Computed values

Cu₂RhSe₄ in P2/m; r2SCAN; lattice constant a 5.993 Å; lattice constant b 3.837 Å; lattice constant c 6.374 Å
Hf₄MoGe₃ in C2/c, substitutional Zn impurity at the Ge site (next to 2 Ge and 8 Hf), substitution level 1/12; optB88-vdW (remark: doubtful: it includes the strain energy of another functional's geometry); substitution energy 0.55 eV
Ta₂Sn in I4/mmm, substitutional Pb impurity at the Ta site, substitution level 1/18; r2SCAN+SOC (remark: doubtful: it includes the strain energy of another functional's geometry); substitution energy 2.73 eV
Co₄Pt₃Pd in P4/mmm; r2SCAN; density of states within about 0.4 eV of the Fermi level 0.854 states/eV per atom; spin polarisation near the Fermi level -65.45 %; largest spin moment on one atom 2.122 μB
(100)-oriented NaAlSi surface in P4/nmm, 8.2 Å thick film; r2SCAN; electron affinity 3.19 eV
Y₃Ag₃SnSe₈ in R3̄m, neutral Y-site vacancy, 30-atom cell, chemical potentials of the pure elements; PET-OMat-S+D3(BJ) (machine-learned potential); formation energy 6.22 eV
Sr2Pd2In3 in C2/m, (001) surface, 20.9 Å film; r2SCAN; mean distance to the nearest neighbour 2.860 Å; distance between the film's outermost nuclei 19.71 Å; shortest distance between two atoms 2.732 Å
Ti₄SbN₂S in P6̄m2; PET-MAD-S 1.6 (machine-learned potential); elastic constant C44 74.98 GPa; Poisson's ratio (Hill average) 0.276; longitudinal speed of sound in a polycrystal 6.600 km/s; transverse speed of sound in a polycrystal 3.671 km/s; elastic Debye temperature 513.1 K
CsY₂Br₇ in Cmmm; HSE06; volume 36.5 Å³/atom
Mn₂Fe₂Co₃Ni₉ in Pmm2; LDA; density of states within about 0.4 eV of the Fermi level 1.208 states/eV per atom; spin polarisation near the Fermi level -10.49 %; largest spin moment on one atom 2.805 μB
WRhNi₆ in I4/mmm; SevenNet-l3i5 (machine-learned potential); formation energy -0.03 eV/atom
(101)-oriented Pt₄AuCu surface in P4/mmm, 10.7 Å thick film; r2SCAN; mean distance to the nearest neighbour 2.629 Å; distance between the film's outermost nuclei 9.646 Å; shortest distance between two atoms 2.560 Å
Ca2NbN3 in C2/c, (001) surface, 5.3 Å film; HSE06; electron affinity 1.27 eV
CoPdSi₄ in R3̄m, neutral Co-site vacancy, 24-atom supercell; PBEsol; density of states within about 0.4 eV of the Fermi level 0.278 states/eV per atom
YCu₂BiO₂Se₂ in P4mm, substitutional Zr impurity at the Y site, substitution level 1/4; r2SCAN+D3(BJ); substitution energy 2.29 eV
Mg₂NiAg in Fm3̄m; PET-OMat-S (machine-learned potential) (remark: without LO-TO splitting); highest zone-center phonon 272 cm-1